Simulation summary

According to AM05, CuIn2Bi (space group R3m) (at 6 GPa) has an electronic DOS in a window of about ±0.2 eV centered on the Fermi energy of 0.416 states/eV per atom and an average v<sub>F</sub> of 9.462 10⁵ m/s.

According to r2SCAN+D3(BJ)-ATM+SOC, the Ba-Ca-Sn compound BaCa<sub>2</sub>Sn (space group Cmcm, No. 63) (+0.8% biaxial strain parallel to (001)) has an electronic DOS in a window of about ±0.2 eV centered on the Fermi energy of 0.312 states/eV per atom, a strain energy E<sub>s</sub> of 0.842 meV/atom and an average in-plane stress (σ<sub>xx</sub> + σ<sub>yy</sub>)/2 (tensile > 0) of 0.267 GPa.

At the hybrid DFT (HSE06) level, the Co-Ag compound Co<sub>4</sub>Ag<sub>3</sub> (space group I4/mmm, No. 139) (using the Ir<sub>4</sub>Ag<sub>3</sub> cell parameters) shows an electronic DOS in a window of about ±0.2 eV centered on the Fermi energy of 0.248 states/eV per atom, a degree of spin polarisation around E<sub>F</sub> of -6.59 % and a largest on-site spin moment of 2.171 μB.

According to optPBE-vdW, RuCu3Al3 (space group R3m) (+1% uniaxial strain along [11-20]) has an electronic DOS in a window of about ±0.2 eV centered on the Fermi energy of 0.542 states/eV per atom.

At the rev-vdW-DF2 level, Sn4SiC3 (space group P-6m2) (remark: doubtful) shows an electronic DOS in a window of about ±0.2 eV centered on the Fermi energy of 0.379 states/eV per atom.

At the DFT (PBEsol) level, ordered EuS<sub>0.5</sub>Te<sub>0.5</sub> (space group P4/mmm, No. 123) (+2% strain applied along the [100] axis) (remark: doubtful: the average over energy may be far from the value at the Fermi level itself, and can even change the other way) shows an electronic DOS in a window of about ±0.2 eV centered on the Fermi energy of 2.130 states/eV per atom.

According to DFT (r2SCAN), the Ir-Co-Ni compound Ir<sub>2</sub>Co<sub>7</sub>Ni (space group P3m1, No. 156) has an electronic DOS in a window of about ±0.2 eV centered on the Fermi energy of 0.779 states/eV per atom, a degree of spin polarisation around E<sub>F</sub> of -41.39 % and a largest on-site spin moment of 2.010 μB.

According to DFT (PBEsol), Nb<sub>6</sub>CuAsP (space group P-6, No. 174) has an electronic DOS in a window of about ±0.2 eV centered on the Fermi energy of 0.882 states/eV per atom.

According to r2SCAN+D4, B3N2Sb (space group Fmm2) has an electronic DOS in a window of about ±0.2 eV centered on the Fermi energy of 0.153 states/eV per atom.

According to DFT (r2SCAN), the Mg-Rh-Cu compound Mg<sub>5</sub>RhCu (space group P4/mmm, No. 123) has an electronic DOS in a window of about ±0.2 eV centered on the Fermi energy of 0.378 states/eV per atom.

According to hybrid DFT (HSE06), Cd<sub>4</sub>Sb<sub>2</sub>Se (space group I4/mmm, No. 139) has an electronic DOS in a window of about ±0.2 eV centered on the Fermi energy of 0.316 states/eV per atom.

According to N12, CoCuAg (space group I4mm) (at 8 GPa) has an electronic DOS in a window of about ±0.2 eV centered on the Fermi energy of 0.998 states/eV per atom, an average v<sub>F</sub> of 2.896 10⁵ m/s, a degree of spin polarisation around E<sub>F</sub> of -71.85 % and a largest on-site spin moment of 1.473 μB.

According to PBEsol+SOC, the Ni-Cu-Al compound Ni<sub>2</sub>CuAl<sub>4</sub> (space group C2/m, No. 12) has an electronic DOS in a window of about ±0.2 eV centered on the Fermi energy of 0.342 states/eV per atom.

According to DFT (r2SCAN), the hafnium tantalum germanide HfTaGe (space group P4/nmm, No. 129) (P = 7.5 GPa) has an electronic DOS in a window of about ±0.2 eV centered on the Fermi energy of 0.318 states/eV per atom.

According to DFT (PBEsol), the Au-Ag-Cu-Sn compound AuAg<sub>4</sub>CuSn<sub>4</sub> (space group Pm, No. 6) (+2% biaxial (001) strain at constant perpendicular cell length) (remark: doubtful) has an electronic DOS in a window of about ±0.2 eV centered on the Fermi energy of 0.328 states/eV per atom.

According to DFT (PBEsol), the titanium telluride Ti<sub>5</sub>Te<sub>4</sub> (space group I4/m, No. 87) (+1.6% biaxial strain parallel to (100)) has an electronic DOS in a window of about ±0.2 eV centered on the Fermi energy of 0.753 states/eV per atom, a strain energy E<sub>s</sub> of 3.242 meV/atom and an average in-plane stress (σ<sub>xx</sub> + σ<sub>yy</sub>)/2 (tensile > 0) of 1.671 GPa.

At the r2SCAN+rVV10 level, Ge<sub>3</sub>Te<sub>4</sub> (space group R-3m, No. 166) (P = 3 GPa) (remark: doubtful) shows an electronic DOS in a window of about ±0.2 eV centered on the Fermi energy of 0.472 states/eV per atom.

At the DFT (r2SCAN) level, the calcium copper aluminum germanide Ca<sub>2</sub>Cu<sub>3</sub>AlGe<sub>4</sub> (space group P-4m2, No. 115) shows an electronic DOS in a window of about ±0.2 eV centered on the Fermi energy of 0.247 states/eV per atom.

According to DFT (r2SCAN), LaLuSb2 (space group P4/mmm) has an electronic DOS in a window of about ±0.2 eV centered on the Fermi energy of 0.088 states/eV per atom, a Hill shear modulus of 36.69 GPa, a Hill Young's modulus E<sub>H</sub> of 91.28 GPa, an elastic stiffness c11 of 106.6 GPa, an elastic stiffness c12 of 54.69 GPa and an elastic stiffness c13 of 17.12 GPa.

According to DFT (r2SCAN), the Mg-Y compound MgY<sub>2</sub> (space group I4/mmm, No. 139) (+0.75% biaxial strain parallel to (100)) has an electronic DOS in a window of about ±0.2 eV centered on the Fermi energy of 1.325 states/eV per atom, an average v<sub>F</sub> of 2.145 10⁵ m/s, a strain energy E<sub>s</sub> of 0.708 meV/atom and an average in-plane stress (σ<sub>xx</sub> + σ<sub>yy</sub>)/2 (tensile > 0) of 0.461 GPa.

At the DFT (LDA) level, Ca2FeN2 (space group C2/m) (remark: not the ground state; doubtful: the average over energy may be far from the value at the Fermi level itself, and can even change the other way) shows an electronic DOS in a window of about ±0.2 eV centered on the Fermi energy of 0.416 states/eV per atom.

At the r2SCAN-L level, Sr5Ba (space group P4/mmm) (on the lattice of Sr5Ca) shows an electronic DOS in a window of about ±0.2 eV centered on the Fermi energy of 1.301 states/eV per atom.

At the DFT (r2SCAN) level, the Ca-Pd-In-Sn compound CaPd<sub>4</sub>In<sub>2</sub>Sn (space group R-3m, No. 166) shows an electronic DOS in a window of about ±0.2 eV centered on the Fermi energy of 0.316 states/eV per atom, a Hill shear modulus of 28.33 GPa, a Hill Young's modulus E<sub>H</sub> of 77.81 GPa, an elastic stiffness c11 of 157.4 GPa, an elastic stiffness c12 of 82.62 GPa and an elastic stiffness c13 of 77.01 GPa.

According to DFT (r2SCAN), the Pt-Co-Pd-Ni compound PtCo<sub>2</sub>PdNi<sub>4</sub> (space group Pmmm, No. 47) (remark: doubtful: the cells may be in different spin or electronic states, so their differences needn't come from the stated change) has an electronic DOS in a window of about ±0.2 eV centered on the Fermi energy of 0.926 states/eV per atom, a degree of spin polarisation around E<sub>F</sub> of -71.85 % and a largest on-site spin moment of 2.005 μB.

At the PBEsol+SOC level, the V-Mn-Al compound VMnAl<sub>2</sub> (space group P4/mmm, No. 123) (-1.5% biaxial strain parallel to (001)) shows an electronic DOS in a window of about ±0.2 eV centered on the Fermi energy of 0.707 states/eV per atom, a largest on-site spin moment of 2.372 μB and a maximum absolute site-resolved orbital moment m<sub>orb</sub> of 0.021 μB.

According to DFT (r2SCAN), Ta (tantalum metal) (space group Cccm, No. 66) has an electronic DOS in a window of about ±0.2 eV centered on the Fermi energy of 0.779 states/eV per atom.

According to OFR2, Co4MgIn3 (space group P4/mmm) has an electronic DOS in a window of about ±0.2 eV centered on the Fermi energy of 0.533 states/eV per atom.

According to DFT (LDA), bcc aluminum (P = 5 GPa) has an electronic DOS in a window of about ±0.2 eV centered on the Fermi energy of 0.401 states/eV per atom and an average v<sub>F</sub> of 16.09 10⁵ m/s.

According to r2SCAN+SOC, La3Cu2Cd4 (space group C2/m) has an electronic DOS in a window of about ±0.2 eV centered on the Fermi energy of 0.735 states/eV per atom.

According to HSEsol, A15 Ti<sub>3</sub>Ir has an electronic DOS in a window of about ±0.2 eV centered on the Fermi energy of 0.810 states/eV per atom.

At the DFT (r2SCAN) level, the La-Pt-Zn-Pd compound La<sub>4</sub>PtZn<sub>2</sub>Pd (space group Pmm2, No. 25) shows an electronic DOS in a window of about ±0.2 eV centered on the Fermi energy of 0.908 states/eV per atom.

At the hybrid DFT (HSE06) level, the Pt-Ag-Cu-Al compound PtAgCu<sub>2</sub>Al<sub>6</sub> (space group P3m1, No. 156) shows an electronic DOS in a window of about ±0.2 eV centered on the Fermi energy of 0.236 states/eV per atom.